DFT results

Within r²SCAN, In3GaAl2Sb6 (indium gallium aluminum antimonide) in Pmm2 is found to have a hole mass (harmonic mean over directions) of 0.092 m_e, a shear modulus (Hill average) of 27.23 GPa, a Young's modulus (Hill average) of 68.88 GPa, a Poisson's ratio (Hill average) of 0.265 and a Vickers hardness (empirical estimate) of 4.111 GPa.

Within LDA, Sc2Al3AgSe8 (scandium aluminum silver selenide) in Imm2 (remark: doubtful: the gap is so narrow that the bands may be inverted) is found to have a hole mass (harmonic mean over directions) of 0.369 m_e.

Within GLLB-SC, Sr2TeI2 in R-3m is found to have a hole mass (harmonic mean over directions) of 0.727 m_e.

Within PBEsol, BaSrCa2S8 (barium strontium calcium sulfide) in P2 is found to have a hole mass (harmonic mean over directions) of 0.619 m_e, a shear modulus (Hill average) of 17.20 GPa, a Young's modulus (Hill average) of 45.73 GPa, a highest zone-centre vibration of the computed cell of 449.0 cm⁻¹, an energy of mixing from SrCaS4 and BaCaS4 in the P2/c structure of 3.391 meV/atom and a Poisson's ratio (Hill average) of 0.330.

Ag2Al2S2TeSe in P1 was studied in r²SCAN, where its hole mass (harmonic mean over directions) equals 0.488 m_e.

Within PBEsol, KScTe2 (potassium scandium telluride) in P-3m1 is found to have a hole mass (harmonic mean over directions) of 0.256 m_e, a shear modulus (Hill average) of 19.61 GPa, a Young's modulus (Hill average) of 49.18 GPa, an elastic constant C11 of 59.40 GPa and an elastic constant C12 of 21.44 GPa.

Pb2Cd2S3Te in R3m was studied in vdW-DF3-opt2, where its hole mass (harmonic mean over directions) equals 0.885 m_e.

Within LDA, Na2HOBr in P2_1/m (remark: doubtful) is found to have a hole mass (harmonic mean over directions) of 0.805 m_e.